Calculated properties

r2SCAN run on Hg3PbTe5Zn (space group R3m), with the lattice vectors of CdHg3ZnTe5 (remark: without LO-TO splitting) finished: highest phonon wavenumber at q = 0 (without LO–TO splitting) = 188 cm-1
HSE06+D3(BJ) run on In4S2SeTe (space group R3m) (remark: without LO-TO splitting) finished: highest phonon wavenumber at q = 0 (without LO–TO splitting) = 273 cm-1
HSE06 run on IrTa (space group P4/mmm), +0.5% strain applied along the [100] axis (remark: without LO-TO splitting) finished: highest phonon wavenumber at q = 0 (without LO–TO splitting) = 178 cm-1
PET-OMat-S (machine-learned potential) run on Cd2Hg2MgSe5 (space group I-4m2) (remark: without LO-TO splitting) finished: highest phonon wavenumber at q = 0 (without LO–TO splitting) = 280 cm-1
PET-OMat-S (machine-learned potential) run on CdGeP2 chalcopyrite, +1% isotropic strain within the (001) plane (remark: without LO-TO splitting) finished: highest phonon wavenumber at q = 0 (without LO–TO splitting) = 361 cm-1
r2SCAN run on Ge2Hf6Ni (space group P-62m), -1% strain applied along the [0001] axis (remark: without LO-TO splitting) finished: highest phonon wavenumber at q = 0 (without LO–TO splitting) = 229 cm-1
PBEsol run on CsNaS2Zn (space group I-4m2) (remark: without LO-TO splitting) finished: highest phonon wavenumber at q = 0 (without LO–TO splitting) = 351 cm-1
PBEsol run on cuprite (Cu2O), -1.5% isotropic strain within the (111) plane (remark: without LO-TO splitting) finished: highest phonon wavenumber at q = 0 (without LO–TO splitting) = 664 cm-1; vs experiment: unstrained Cu2O (Pn-3m): highest zone-centre phonon = 79 meV (Γ4- (Γ15-) mode)
PET-OMat-S (machine-learned potential) run on Hg7S3SeTe3 (space group R3m) (remark: without LO-TO splitting) finished: highest phonon wavenumber at q = 0 (without LO–TO splitting) = 251 cm-1
PBEsol run on Al2AsSb (space group R3m), +0.5% strain applied along the [11-20] axis (remark: without LO-TO splitting) finished: highest phonon wavenumber at q = 0 (without LO–TO splitting) = 355 cm-1
SG4 run on GeIn2Te (space group I-42d), +1.6% isotropic strain within the (001) plane (remark: without LO-TO splitting) finished: highest phonon wavenumber at q = 0 (without LO–TO splitting) = 234 cm-1
r2SCAN+D3(BJ) run on TaSe2 (space group R-3m) (remark: without LO-TO splitting) finished: highest phonon wavenumber at q = 0 (without LO–TO splitting) = 268 cm-1
PBEsol run on Co2Cu2In2TiZr (space group P-4m2), +1.6% biaxial strain in (110), no Poisson relaxation (remark: without LO-TO splitting) finished: highest phonon wavenumber at q = 0 (without LO–TO splitting) = 226 cm-1
r2SCAN run on Ag3Al4Ti (space group P4/mmm), with the lattice vectors of Ag3CoAl4 (remark: without LO-TO splitting) finished: highest phonon wavenumber at q = 0 (without LO–TO splitting) = 354 cm-1
PET-OMat-S+D3(BJ) (machine-learned potential) run on GaInSSe2 (space group R3m) (remark: without LO-TO splitting) finished: highest phonon wavenumber at q = 0 (without LO–TO splitting) = 389 cm-1
r2SCAN run on Zr3N4 (space group R-3m), +0.8% biaxial strain in the (0001) plane (remark: without LO-TO splitting) finished: highest phonon wavenumber at q = 0 (without LO–TO splitting) = 675 cm-1
HSE06 run on Se6Si2Ti (space group P-31m) (remark: without LO-TO splitting) finished: highest phonon wavenumber at q = 0 (without LO–TO splitting) = 360 cm-1
r2SCAN+rVV10 run on Bi4S7Sn (space group P-3m1), +2.4% axial strain along [11-20] at fixed cross-section (remark: without LO-TO splitting) finished: highest phonon wavenumber at q = 0 (without LO–TO splitting) = 257 cm-1
HSE06 run on NaLi2BiBr6 (space group R3) (remark: without LO-TO splitting) finished: highest phonon wavenumber at q = 0 (without LO–TO splitting) = 228 cm-1
PBEsol run on CsIn2NaSi2 (space group P4mm) (remark: without LO-TO splitting) finished: highest phonon wavenumber at q = 0 (without LO–TO splitting) = 261 cm-1
HSE06 run on BaAu2GeTe4 (space group I222) (remark: without LO-TO splitting) finished: highest phonon wavenumber at q = 0 (without LO–TO splitting) = 232 cm-1
PBEsol run on InNi4Y (space group F-43m) (remark: without LO-TO splitting) finished: highest phonon wavenumber at q = 0 (without LO–TO splitting) = 303 cm-1
HSE06 run on Pt2Si2Y (space group I4/mmm) (remark: without LO-TO splitting) finished: highest phonon wavenumber at q = 0 (without LO–TO splitting) = 441 cm-1
PBEsol run on GaLiSi (space group P63/mmc) (remark: without LO-TO splitting) finished: highest phonon wavenumber at q = 0 (without LO–TO splitting) = 415 cm-1
r2SCAN run on CsGeI6Sb (space group P312), under 2 GPa pressure (remark: without LO-TO splitting) finished: highest phonon wavenumber at q = 0 (without LO–TO splitting) = 168 cm-1
r2SCAN run on MnS2Sc2Se2 (space group P1) (remark: without LO-TO splitting) finished: highest phonon wavenumber at q = 0 (without LO–TO splitting) = 342 cm-1
r2SCAN+D3(BJ)-ATM run on In2Na2Se3Te (space group C2) (remark: without LO-TO splitting) finished: highest phonon wavenumber at q = 0 (without LO–TO splitting) = 217 cm-1
r2SCAN run on Al2In3P4Sb (space group R3m) (remark: without LO-TO splitting) finished: highest phonon wavenumber at q = 0 (without LO–TO splitting) = 436 cm-1
r2SCAN run on BGaTa2 (space group R3m), with the lattice vectors of Ta2GaC (remark: without LO-TO splitting) finished: highest phonon wavenumber at q = 0 (without LO–TO splitting) = 738 cm-1
SevenNet-l3i5 (machine-learned potential) run on NbO6Pb2Zr (space group R3m) (remark: without LO-TO splitting) finished: highest phonon wavenumber at q = 0 (without LO–TO splitting) = 699 cm-1
MACE-MPA-0 (machine-learned potential) run on Ag2GeHgS2Te2 (space group C2), -4.5% strain applied along the [010] axis (remark: without LO-TO splitting) finished: highest phonon wavenumber at q = 0 (without LO–TO splitting) = 304 cm-1
PBEsol run on Nb2Ta2CN2 (space group Imm2) (remark: without LO-TO splitting) finished: highest phonon wavenumber at q = 0 (without LO–TO splitting) = 705 cm-1